Computed values

Crystal	System	Theory	Remark	Result
bare W(110)	reaction MoCl5 → MoCl4* + Cl* at a full inhibitor layer of butanethiol (bound by BuSH → C4H9* + S* + ½ H2; 2.7 per nm²), 1.48 nm² cell	rev-vdW-DF2//r²SCAN+rVV10	not checked against measurements; the inhibitors move aside, over an unknown barrier	reaction energy (from the separated reactants to the adsorbed products) -4.35 eV
a-Si<sub>3</sub>N<sub>4</sub>	reaction Si-N + NH3 → Si-NH2 + H-N of one molecule with one Si-N bond, typical-bond average, N = 3	r²SCAN+rVV10	this method missed its lab check on reaction energies; a learned potential made the glass; many such bonds gave no path; at some sites the attacked bond doesn't fully break	reaction energy (from the free gas and the empty glass, negative if favourable) 1.83 eV
the reaction BN* → B* + N* on Mo(110)	-	r²SCAN+rVV10//rev-vdW-DF2	not checked against measurements	reaction energy (each species adsorbed separately) 0.40 eV
decomposition of adsorbed CCC to adsorbed C2 and adsorbed atomic carbon on Si-terminated NiSi<sub>2</sub>(111)	-	r²SCAN+rVV10//rev-vdW-DF2	not checked against measurements	reaction energy (each species adsorbed separately) 1.18 eV
decomposition of adsorbed CH<sub>2</sub>NH<sub>2</sub> to adsorbed CH<sub>2</sub> and adsorbed NH<sub>2</sub> on Ni/Si-terminated NiSi(111)	-	optB88-vdW//rev-vdW-DF2	not checked against measurements	reaction energy (each species adsorbed separately) -0.72 eV
MoBr<sub>2</sub>* + H* -> MoBr* + HBr* step on the Si-terminated tetragonal MoSi<sub>2</sub>(112) slab	-	RPBE//rev-vdW-DF2	this method puts whole depositions too far uphill	reaction energy (each species adsorbed separately) 1.59 eV
amorphous HfO<sub>2</sub> surface bearing 6.7 OH groups per nm²	reaction OH* + tBuCOOH → O2CtBu* + H2O (tBuCOOH = pivalic acid), cell footprint 1.19 nm²	rev-vdW-DF2//r²SCAN+rVV10	not checked against measurements; one patch of a glass that a learned potential made; other bonds change too	reaction energy (from the separated reactants to the adsorbed products) -1.49 eV; reaction energy (from the separated reactants to the separated products) -0.42 eV; desorption energy of the gaseous product 1.06 eV
the reaction PF3* → PF2* + F* on Al/Rh-terminated RhAl(110)	-	r²SCAN+rVV10//rev-vdW-DF2	not checked against measurements	reaction energy (each species adsorbed separately) -0.13 eV
surface step NH(ads) → H(ads) + N(ads) on C54-phase TiSi<sub>2</sub>(111) with Si termination	-	rev-vdW-DF2	not checked against measurements	reaction energy (each species adsorbed separately) -0.17 eV
5-coordinated surface site of GaF<sub>3</sub> (01-12)	ligand transfer F* + SiCl2(CH3)2 → Cl* + SiFCl(CH3)2, which hands Cl to a top Ga atom (originally bonded to 5 F), simulation cell with a 2.01 nm² cross-section parallel to the surface	HSE06-D3(BJ)//r²SCAN+rVV10	not checked against measurements; the ligand ends on another atom	reaction energy (from the separated reactants to the separated products) -0.69 eV; desorption energy of the gaseous product 0.74 eV
CH<sub>3</sub>NH(ads) → CH<sub>3</sub>N(ads) + H(ads) on Si-terminated IrSi(011) (axes b < a < c)	-	optB88-vdW//rev-vdW-DF2	not checked against measurements	reaction energy (each species adsorbed separately) 1.04 eV
CCCC* → CCC* + C* on Al-terminated γ-TiAl(110)	-	r²SCAN+rVV10//rev-vdW-DF2	not checked against measurements; the slab's lower magnetic state isn't used	reaction energy (each species adsorbed separately) -0.84 eV
reaction (Cp)* → CHCHCHCHCH* on Si-terminated PtSi(011) (axes b < a < c)	-	r²SCAN+rVV10//rev-vdW-DF2	not checked against measurements	reaction energy (each species adsorbed separately) 0.24 eV
Co(0001) with 1.2 Cl per nm² on its terrace	etch step *CoCl2 + *Cl → CoCl3(g) (the Co is an adatom, and takes Cl from the terrace), 0.84 nm² cell	r²SCAN+rVV10	not checked against measurements; the open-shell product is less sure	reaction energy (to the separated products) 4.48 eV; desorption energy of the gaseous product 4.42 eV
decomposition of chemisorbed or physisorbed CH<sub>3</sub>CCHC(CH<sub>3</sub>)O to surface-bound CH<sub>3</sub>CCHCCH<sub>3</sub> and O on Co/Si-terminated CoSi(100)	-	r²SCAN+rVV10//rev-vdW-DF2	not checked against measurements; the slab's lower magnetic state isn't used	reaction energy (each species adsorbed separately) 0.00 eV
dissociation of adsorbed AlH<sub>2</sub>Br into AlHBr* and H* on Al-terminated Al<sub>3</sub>Ta(110)	-	optB88-vdW//rev-vdW-DF2	this method puts whole depositions too far uphill	reaction energy (each species adsorbed separately) 0.72 eV
otherwise Cl-passivated Si(001)-2×1 surface	reaction SiH2(g) → SiH2* (addition to dangling bonds; the Si atom bridges the two sites) at the two atoms of one dimer (bare Si and bare Si), cell cross-section 2.36 nm² parallel to the surface	RPBE//r²SCAN+rVV10	not checked against measurements; a structure isn't fully relaxed	reaction energy (from the separated reactants to the product) -3.11 eV
*CH<sub>2</sub>C(CH)OH → *CH<sub>2</sub>C(CH)O + *H over Pt(111)	-	optB88-vdW//rev-vdW-DF2	not checked against measurements	reaction energy (each species adsorbed separately) 0.26 eV
pristine TiN(100)	reaction SiMe2(tBu)(NMe2) → C8H20NSi* + H* (by C-H scission, on the surface's metal atoms; SiMe2(tBu)(NMe2) = (tert-butyl)(dimethylamino)dimethylsilane), cell footprint 1.16 nm²	RPBE//r²SCAN+rVV10	not checked against measurements	reaction energy (from the separated reactants to the adsorbed products) 1.78 eV
the reaction Ti(N(CH3)2)2* + H* → Ti(N(CH3)2)* + HN(CH3)2* on Si-terminated TiSi(210) (axes b < c < a)	-	r²SCAN+rVV10//rev-vdW-DF2	this method puts whole depositions too far uphill	reaction energy (each species adsorbed separately) 0.60 eV
amorphous WO3 with 4.1 OH per nm² (a model of tungsten's native oxide)	reaction O-H* + MoO2Cl2 → O-MoO2Cl* + HCl at a full inhibitor layer of bis(dimethylamino)dimethylsilane (bound by SiMe2(NMe2)2 + 2 H* → SiC4H13N* + C2H7N; 2.0 per nm²), less one molecule per cell,, 1.46 nm² cell	rev-vdW-DF2//r²SCAN+rVV10	not checked against measurements; one patch of a glass that a learned potential made	reaction energy (from the separated reactants to the adsorbed products) -0.95 eV; reaction energy (from the separated reactants to the separated products) -0.40 eV
SiH<sub>4</sub>* decomposition to SiH<sub>3</sub>* and H* on the (111) face of rhodium carrying 1.3 acetylacetonate groups per square nanometer	1.57 nm² cell, acac: acetylacetonate	optB88-vdW//rev-vdW-DF2	not checked against measurements; it may split as it lands; a bond is so stretched that an adsorbate may be little more than its pieces; an adsorbed state may be short-lived	reaction energy (each species adsorbed separately) -2.19 eV
reaction Ru(acac)3* + O* → Ru(acac)2* + CH3C(O)2CHC(CH3)O* on Ru(10-11)	acac: acetylacetonate	optB88-vdW//rev-vdW-DF2	this method puts whole depositions too far uphill; close to its periodic image, so may depend on the cell's size	reaction energy (each species adsorbed separately) 0.30 eV
SiCH3(ads) + H(ads) → CH4(ads) + Si(ads) on Si-terminated Mo3Si(110)	-	rev-vdW-DF2	not checked against measurements	reaction energy (each species adsorbed separately) -0.10 eV